Calculated properties

1. yttrium(III) telluride [Immm], spin-unpolarized: r2SCAN+rVV10 calculated density 5.33 g/cm³, cohesive energy 4.90 eV per atom
2. Cr2CAs [R-3m]: DFT (r2SCAN) mean atomic volume 12.1 Å^3/atom
3. MgZnSnSiAs4 [I-4]: hybrid DFT (HSE06) computed electronic band gap 1.63 eV
4. Ta3CoB4 [C2/m]: DFT (r2SCAN) ΔH_f -0.74 eV per atom
5. Sr2ZnO2(SeO4) [Pc]: DFT (r2SCAN) calculated density 4.49 g/cm³, decomposition energy ΔE_d (compound minus competing phases) 100 meV atom⁻¹, cohesive energy 4.41 eV per atom
6. (10-10) chromium arsenide surface [P63/mmc]: DFT (r2SCAN) work function φ 5.30 eV
7. defect chalcopyrite CdGa2Se4 [I-4]: DD-RSH-CAM with spin-orbit coupling computed DD-RSH-CAM minimum direct gap minus fundamental gap 0.00 eV
8. LiAlCl4 [P21/c]: r2SCAN0 computed electronic band gap 8.31 eV
9. Ta2MoO7 [Cm]: r2SCAN+U+rVV10 mean atomic volume 13.7 Å^3/atom
10. NbAsO3 [P-1]: r2SCAN+rVV10 calculated density 5.05 g/cm³, decomposition energy ΔE_d (compound minus competing phases) 48 meV atom⁻¹, cohesive energy 5.90 eV per atom, density of states at the Fermi level 0.04 per eV per atom
11. KZn2Po2 [C2/m]: DFT (r2SCAN) ΔH_f -0.47 eV per atom
12. Mn4C3N [P-6m2]: DFT (r2SCAN) incompressibility 385 GPa
13. CaMnO2 [I-42d]: DFT (r2SCAN) max. AM spin splitting 0.04 eV, average altermagnetic spin splitting 0.007 eV, altermagnetic (AM) stabilisation energy ΔE = min(E_non-AM) − min(E_AM) 35.9 meV per magnetic atom
14. Mn9Fe [P4/mmm]: DFT (r2SCAN) max. atomic moment 3.84 Bohr magnetons, saturation magnetic polarisation J_s 0.47 T, absolute spin polarisation at the Fermi level 15 %
15. ScHfSi [Pmc21]: DFT (r2SCAN) ΔH_f -0.60 eV per atom
16. Co4AgZn5 [P4/mmm]: DFT (PBEsol) ΔH_f 0.00 eV per atom
17. L21 Co2MnGa: DFT (r2SCAN) total magnetic moment per atom 1.10 μB per atom; vs expt.: saturation moment per atom 1.01 μB (cubic Heusler)
18. InAlSi2S6 [I4/mcm]: the RPA on formation and cohesion (on r2SCAN's orbitals) (remark: from fcc In) E_f (RPA) -0.87 eV per atom
19. Y9Fe4Ni2 [P-1]: DFT (r2SCAN) modulus of rigidity (G) 22 GPa, tensile modulus 58 GPa
20. IrO3F [P21/c]: r2SCAN+rVV10 ΔH_f -0.87 eV per atom
21. Li4Fe4GeAs3 [P4mm], double counting: fixed, bands: r2scan, kelvin: 600: r2SCAN+DMFT at 600 K with a fixed double counting relative DMFT spectral weight of the magnetic ions at the poorer gap edge (taken as 0 for no gap or a gap set by a wide band) 0.00 %
22. Pt2CrTiO6 [P31m]: r2SCAN+U ΔH_f -1.79 eV per atom
23. K3SrNb2Mo2O12 [C2/c]: DFT (r2SCAN) modulus of rigidity (G) 119 GPa, tensile modulus 297 GPa
24. antimony telluroiodide [P3m1]: r2SCAN+rVV10 total magnetic moment per atom 0.00 μB per atom
25. BaCoInO4 [P21/c]: r2SCAN+U total magnetic moment per atom 0.00 μB per atom
26. FeSnSe2O6 [P21/c]: r2SCAN+U+rVV10 max. atomic moment 3.40 Bohr magnetons, saturation magnetic polarisation J_s 0.00 T, energy by which FM order is favored over the best competing order -16 meV per magnetic atom
27. ZrTiVMn3 [P63mc]: DFT (r2SCAN) incompressibility 69 GPa
28. Ni2ZrS4 [P4122]: r2SCAN+rVV10 ΔH_f -0.97 eV per atom
29. Sb8Se3S9 [P-1]: r2SCAN+rVV10 total magnetic moment per atom 0.00 μB per atom
30. Mg3Co4Ge3 [Cmcm]: DFT (r2SCAN) mean atomic volume 14.8 Å^3/atom
31. In2Al3N5 [C2]: DFT (r2SCAN) mean atomic volume 12.2 Å^3/atom
32. NiIn2Te4 [R-3m]: r2SCAN+rVV10 total magnetic moment per atom 0.00 μB per atom